Formula	System	Functional	Remark	Result
amorphous HfO2 with 6.7 OH per nm², carrying the product of O-H* + RuCpEt(CO)2 → O-RuEt(CO)2* + CpH	reaction RuEt(CO)2* + H2 → RuH(CO)2* + C2H6, 1.19 nm² cell	optB88-vdW//r2SCAN+rVV10	not checked against measurements; one patch of a glass that a learned potential made; the precursor's own reaction is doubtful	apparent barrier (transition state vs. separated reactants) 0.58 eV; largest barrier from a minimum on the path itself 0.30 eV; reaction energy from the separated reactants to the adsorbed products -0.53 eV; reaction energy including product desorption, relative to the separated reactants -0.54 eV
TiN(100) (clean surface)	reaction [CH3O3S]* + Ru(EtCp)2 → EtCp* + [CH3O3S]Ru(EtCp)* (Ru(EtCp)2 = bis(ethylcyclopentadienyl)ruthenium) at a full inhibitor layer of methanesulfonic acid (bound by MeSO3H → CH3SO3* + ½ H2; 5.6 per nm²), less one molecule per cell,, 1.78 nm² of surface per supercell	r2SCAN+rVV10	not checked against measurements; a lower path may exist; from a constrained structure, not a true saddle	apparent barrier (transition state vs. separated reactants) 6.41 eV; energy barrier with respect to the adsorbed state 7.29 eV
methylated a-SiO2 (SiOCH model) with 2.8 Si-CH3 and 1.4 OH per nm²	reaction O-H* + Si(OH)(OtBu)3 → O-Si(OH)(OtBu)2* + tBuOH (Si(OH)(OtBu)3 = tris(tert-butoxy)(hydroxy)silane) at a full inhibitor layer of (dimethylamino)trimethylsilane (bound by SiMe3(NMe2) + H* → SiC3H9* + C2H7N; 0.7 per nm²), 1.45 nm² of surface per supercell	ωB97M-V//r2SCAN+rVV10	not checked against measurements; one patch of a glass that a learned potential made; the slab may have a lower form	apparent barrier (transition state vs. separated reactants) 0.99 eV; energy barrier with respect to the adsorbed state 2.03 eV; ΔE_TS, inhibited minus uninhibited surface, each at its best site 0.95 eV; reaction energy from the separated reactants to the adsorbed products -0.50 eV; reaction energy including product desorption, relative to the separated reactants -0.04 eV
bare copper(110)	reaction Ru(EtCp)2 → Ru(EtCp)* + EtCp* (Ru(EtCp)2 = bis(ethylcyclopentadienyl)ruthenium) at a full inhibitor layer of (dimethylamino)trimethylsilane (bound by SiMe3(NMe2) → SiC5H14N* + ½ H2; 1.9 per nm²), 1.08 nm² of surface per supercell	r2SCAN+rVV10	not checked against measurements; a surface atom is drawn up, over an unknown barrier; from a constrained structure, not a true saddle; the inhibitors move aside, over an unknown barrier	apparent barrier (transition state vs. separated reactants) 3.18 eV; energy barrier with respect to the adsorbed state 4.02 eV; ΔE_TS, inhibited minus uninhibited surface, each at its best site 3.48 eV
bare cubic-phase TaN(100) with a distortion	reaction [C4H12NSi]* + Ta(NMe2)5 → NMe2* + [C4H12NSi]Ta(NMe2)4* (Ta(NMe2)5 = pentakis(dimethylamido)tantalum) at a full inhibitor layer of bis(dimethylamino)dimethylsilane (bound by SiMe2(NMe2)2 → SiC4H12N* + C2H6N*; 1.3 per nm²), 1.54 nm² of surface per supercell	r2SCAN+rVV10	not checked against measurements; from a constrained structure, not a true saddle; its electronic state is in doubt; the ideal slab's distortion is peculiar to this cell	apparent barrier (transition state vs. separated reactants) 4.65 eV; energy barrier with respect to the adsorbed state 5.54 eV
bare ruthenium(0001)	reaction Ni(dmap)2 → Ni(dmap)* + dmap* (Ni(dmap)2 = bis(1-dimethylamino-2-propoxo)nickel), 1.57 nm² of surface per supercell	RPBE//r2SCAN+rVV10	r2SCAN+rVV10 missed its lab check on barriers; the saddle may be that of another motion	apparent barrier (transition state vs. separated reactants) -0.07 eV
hydroxylated (0001) surface of wurtzite ZnO with 5.6 bridging OH groups per nm²	reaction O-H* + Hf(NEtMe)4 → O-Hf(NEtMe)3* + HNEtMe (Hf(NEtMe)4 = tetrakis(ethylmethylamido)hafnium), 1.08 nm² of surface per supercell	optB88-vdW//r2SCAN+rVV10	r2SCAN+rVV10 missed its lab check on barriers; crowded by its periodic images; other bonds change too; the polar slab has an unscreened field	apparent barrier (transition state vs. separated reactants) -2.66 eV
amorphous MoO3 with 4.1 OH per nm² (a model of molybdenum's native oxide)	reaction Ru(EtCp)2 → C14H17Ru* + H* (by C-H scission; Ru(EtCp)2 = bis(ethylcyclopentadienyl)ruthenium) at a full inhibitor layer of butylphosphonic acid (bound by BuPO3H2 + OH* → PC4H10O3* + H2O; 3.4 per nm²), 1.46 nm² cell	r2SCAN+rVV10	not checked against measurements; a structure isn't fully relaxed; from a constrained structure, not a true saddle; one patch of a glass that a learned potential made	apparent barrier (transition state vs. separated reactants) 1.63 eV; energy barrier with respect to the adsorbed state 2.40 eV; ΔE_TS, inhibited minus uninhibited surface, each at its best site 1.58 eV
bare tungsten(110)	reaction [C6H5N]H* + Mo(NMe2)4 → [C6H5N]Mo(NMe2)3* + HNMe2 (Mo(NMe2)4 = tetrakis(dimethylamido)molybdenum) at a full inhibitor layer of aniline (bound by aniline → C6H6N* + ½ H2; 2.7 per nm²), 1.48 nm² of surface per supercell	r2SCAN+rVV10	not checked against measurements	apparent barrier (transition state vs. separated reactants) 0.53 eV; energy barrier with respect to the adsorbed state 1.35 eV; reaction energy from the separated reactants to the adsorbed products -0.98 eV; reaction energy including product desorption, relative to the separated reactants -0.56 eV
bare molybdenum(110)	reaction MoO2Cl2 → MoO2Cl* + Cl* at a full inhibitor layer of pyridine (bound by pyridine → C5H4N* + ½ H2; 4.6 per nm²), 1.54 nm² of surface per supercell	optB88-vdW//r2SCAN+rVV10	not checked against measurements	apparent barrier (transition state vs. separated reactants) -0.30 eV; reaction energy from the separated reactants to the adsorbed products -0.74 eV